Computed values

We ran r2SCAN meta-GGA on TaNbCN (space group P-6m2) and found that its formation enthalpy is -0.82 eV atom⁻¹. When ordered ZnS<sub>0.25</sub>Se<sub>0.75</sub> (space group Cm) is calculated with HSE06 hybrid DFT, the formation enthalpy is -0.89 eV atom⁻¹. When Sc3Rh3Fe2CoCd3 (space group Imm2) is calculated with DFT-LDA (remark: doubtful: it includes the strain energy of another functional's geometry), the formation enthalpy is -0.27 eV atom⁻¹. When AlInSSe (space group Pm) is calculated with PBEsol+D3(BJ) (remark: doubtful: it includes the strain energy of another functional's geometry), the formation enthalpy is -0.60 eV atom⁻¹. We ran PET-MAD-S 1.6 (machine-learned potential) on Hf<sub>3</sub>Sr<sub>3</sub>Sb<sub>2</sub>P<sub>4</sub> (space group P-1) and found that its formation enthalpy is -1.22 eV atom⁻¹. We ran DFT-LDA on W<sub>2</sub>Nb<sub>3</sub>TaC<sub>3</sub> (space group P3m1) (remark: doubtful: it includes the strain energy of another functional's geometry) and found that its formation enthalpy is -0.44 eV atom⁻¹. We ran PET-OMAD-S (machine-learned potential) on zirconium monosilicide (ZrSi) (space group Pm-3m) and found that its formation enthalpy is -0.46 eV atom⁻¹. In the lab, ZrSi (orthorhombic) shows a formation enthalpy of -35.4 kcal/mol, or -0.768 eV/atom. When NiRuNb<sub>2</sub> (space group P4/mmm) is calculated with RPA@r2SCAN, the formation enthalpy is -0.17 eV atom⁻¹. When potassium hexafluoroniobate (KNbF<sub>6</sub>) (space group Fm-3m) is calculated with vdW-DF, the formation enthalpy is -3.43 eV atom⁻¹. When Bi<sub>2</sub>Te<sub>2</sub>Se (space group Immm) is calculated with DFT-LDA, the formation enthalpy is -0.17 eV atom⁻¹. Measurements on Bi2Te2Se (R-3m) find a formation enthalpy of -112 kJ/mol. When PtSeS (space group P2/m) is calculated with PET-OMAD-S (machine-learned potential) (remark: doubtful: it includes the strain energy of another functional's geometry), the formation enthalpy is -0.38 eV atom⁻¹. When Pb<sub>4</sub>ZrHf<sub>3</sub>Y<sub>4</sub> (space group C2/m) is calculated with DFT (PBEsol), the formation enthalpy is -0.39 eV atom⁻¹. We ran MS1 on Cu2In2STeSe2 (space group #5) and found that its formation enthalpy is -0.38 eV atom⁻¹. When AlGa<sub>5</sub>As<sub>2</sub>Sb<sub>4</sub> (space group P3m1) is calculated with DFT (PBEsol), the formation enthalpy is -0.15 eV atom⁻¹. When Ag<sub>3</sub>CaSi<sub>2</sub> (space group Cmmm) is calculated with DFT (PBEsol), the formation enthalpy is -0.16 eV atom⁻¹. When fergusonite LaNbO4 (space group C2/c) is calculated with optPBE-vdW (remark: doubtful), the formation enthalpy is -3.44 eV atom⁻¹. When Hg<sub>4</sub>Cd<sub>2</sub>Se<sub>5</sub>S (space group Cm) is calculated with r2SCAN+D4, the formation enthalpy is -0.41 eV atom⁻¹. We ran HSE06 hybrid DFT on NbTaAsP (space group Pmm2) and found that its formation enthalpy is -0.97 eV atom⁻¹. When TaCuIr<sub>2</sub> (space group Fm-3m) is calculated with RPA@r2SCAN, the formation enthalpy is -0.43 eV atom⁻¹. When BaSnS2 (space group Pm) is calculated with r2SCAN+SOC (remark: doubtful: it includes the strain energy of another functional's geometry), the formation enthalpy is -1.51 eV atom⁻¹. When KCsS (space group P4/nmm) is calculated with DFT (PBEsol), the formation enthalpy is -1.07 eV atom⁻¹. We ran GAM on HfCl2IBr (space group Pc) (remark: doubtful: it includes the strain energy of another functional's geometry) and found that its formation enthalpy is -1.40 eV atom⁻¹. When MgCdO2 (space group R3m) is calculated with DFT-LDA, the formation enthalpy is -1.87 eV atom⁻¹. We ran rev-vdW-DF2 on SnZnCu<sub>2</sub>Se<sub>2</sub>S<sub>2</sub> (space group Cmm2) and found that its formation enthalpy is -0.46 eV atom⁻¹.